Computed values

[harmonic transition-state theory on RPBE//rev-vdW-DF2] bond scission in SiF2I* yielding SiF2* + I* on Si-terminated HfSi(210) (axes chosen so that b < c < a): log10 k_fwd (s⁻¹) at 200 °C = 12.0, log10 k_fwd (s⁻¹) at 300 °C = 12.1, log10 k_fwd (s⁻¹) at 400 °C = 12.2, log10 k_b (s⁻¹ per site, unit coverages) at 300 °C = 11.4
[PBEsol] SiC (F-43m), in uniaxial strain normal to (110), lateral lattice held: σ_true (tension, ε = 18%) = 51.9 GPa, σ_true (tension, ε = 21%) = 54.4 GPa, σ_true (tension, ε = 24%) = 55.6 GPa, σ_true (tension, ε = 27%) = 55.7 GPa, σ_true (tension, ε = 30%) = 55.0 GPa, σ_true (tension, ε = 33%) = 53.8 GPa
[CCSD(T)//ωB97X-D3(BJ)] the gas-phase dissociative electron attachment e⁻ + AlMe2(OtBu) → AlMe(OtBu) + CH3⁻ (remark: not checked against measurements): thermochemical threshold E_th(0 K) = 3.48 eV
[rev-vdW-DF2//r2SCAN+rVV10] GaN(0001), with three F for every four top Ga atoms, etch step *GaF2 + HF(g) → *GaF2-F + H (on 1 N) (HF splitting its H-F bond), 1.05 nm² cell (remark: not checked against measurements; other bonds change too; the polar slab has an unscreened field; the product isn't quite the equation's): energy change from the separated reactants to the product = -0.10 eV
[harmonic transition-state theory on optB88-vdW//rev-vdW-DF2] breakdown of Ir(CH2CHCH2)(CO)3* into Ir(CH2CHCH2)(CO)2* and CO* on an Ir(211) surface carrying a preadsorbed O layer of 7.7 atoms per nm², 1.82 nm² cell (remark: the same calculation in rev-vdW-DF2 missed its lab check on clean surfaces' barriers; an adsorbed state may be short-lived; it may split as it lands; may be too fast, as any rise to the separated fragments isn't counted): log10 k_fwd (s⁻¹) at 200 °C = 11.9, log10 k_fwd (s⁻¹) at 300 °C = 12.1, log10 k_fwd (s⁻¹) at 400 °C = 12.2
[r2SCAN] Re (P63/mmc, No. 194), freestanding 0.67 nm (0001) film, 3 atomic layers, 300 K, current along [11-20], by projection on atomic spheres: relative contribution of atomic layer 1 from the top to the ballistic conductance = 38.6 %, relative contribution of atomic layer 2 from the top to the ballistic conductance = 22.8 %
[optB88-vdW//rev-vdW-DF2] CH3CH2OH adsorbed on Mo(110) with a precoverage of 2.9 (CH3)3CN nm⁻², 1.75 nm² cell (remark: the same calculation in rev-vdW-DF2 missed its lab check on clean surfaces; the clean surface's cell may differ in width): ΔΔE_ads vs. clean surface (positive = weaker binding) = 0.24 eV
[r2SCAN+rVV10] rock salt AlN with Mg on 37.5% of the cation sites and Mo on 12.5% of the cation sites, stress-free, one quasi-random Al24Mg18Mo6N48 cell: effective coordination number of aluminum = 5.5, mean bond distance of Al to its bonded neighbours = 2.039 Å, effective coordination number of magnesium = 5.8, mean bond distance of Mg to its bonded neighbours = 2.148 Å, effective coordination number of molybdenum = 4.8, mean bond distance of Mo to its bonded neighbours = 1.970 Å